Calculated properties

With strained cells' stresses (r2SCAN+rVV10), we obtain for Li2PbGeS4 (space group I-42m) a longitudinal elastic constant cl (input to AMSET) of 79 GPa.

With HSE06, on the structure from r2SCAN+U, of the electrons alone, at long wavelengths, we obtain for triclinic O24 Sc7 V9 (space group P1) a birefringence magnitude of 0.030 and a refraction index of 2.120.

With DFT-r2SCAN, we obtain for the (111) face of cubic Cr2 Cu1 Se4 (space group Fd-3m) a specific surface energy of 0.80 J/m2.

With r2SCAN+D4, we obtain for trigonal Cl2 N1 Tb2 (space group P-3m1) a G of 24 GPa and an E of 61 GPa.

With G0W0 with spin-orbit coupling, we obtain for rhombohedral Ba4 O6 Pt1 (space group R-3c) a calculated electronic band gap of 3.73 eV.

Calculations on orthorhombic silver metasilicate (Ag2SiO3) (space group Cmc2_1) with TASK yield a calculated direct–fundamental bandgap difference (TASK) of 0.18 eV.

Calculations on LiCrTiO4 (space group P4322) with r2SCAN+U yield a maximum local moment m_max of 2.40 Bohr magnetons, a saturation magnetisation μ_0M_s of 0.00 T and an E(lowest non-FM order) − E(FM) of -22 meV per magnetic atom.

With DFT-r2SCAN, we obtain for the (111) face of orthorhombic Br7 In3 Pb2 (space group Cmc2_1) a specific surface energy of 0.13 J/m2.